Simulation summary

r2SCAN+rVV10 run on orthorhombic InBaP (Pnma), (1 0 1) slab, terminated by BaP over Ba finished: tensile surface stress averaged over directions = 0.9 N/m
r2SCAN with HSE06 band edges run on orthorhombic Zn3LaAs3 (Pnma), Zn_As defect, site 4c at 0.14 0.25 0.57, in the growth that favours it most finished: formation energy with Fermi level at valence band top (charge +3) = 1.66 eV, formation energy with Fermi level at valence band top (charge +2) = 1.41 eV, formation energy with Fermi level at valence band top (charge +1) = 1.28 eV, formation energy with Fermi level at valence band top (charge 0) = 1.63 eV, formation energy with Fermi level at valence band top (charge -1) = 2.14 eV, formation energy with Fermi level at valence band top (charge -3) = 3.83 eV
r2SCAN+U run on NiAu2F8 (P21/c), (001) surface, ending in F over F and Au finished: filled surface states above valence top = 0.96 eV, tensile surface stress averaged over directions = 0.4 N/m
r2SCAN+rVV10 run on tetragonal VTe4 (P4/mcc) finished: volume = 29.4 Å³ per atom
r²SCAN run on Nb2C (Pbcn), (010) surface, ending in Nb2C over Nb2C finished: work function = 3.33 eV
r²SCAN run on hexagonal InMg3 (P6_3/mmc), (0001) slab, terminated by InMg3 over InMg3 finished: surface energy = 0.52 J/m²
HSE06 run on Cu2Al2SeS3 (C2), (110) surface, ending in S over Al, from the bulk band edges finished: ionization potential = 6.18 eV
HSE06 run on monoclinic Ti3Zn2O8 (C2/m), (1 1 0) slab, terminated by O over O and Zn, from the bulk band edges finished: electron affinity = 3.73 eV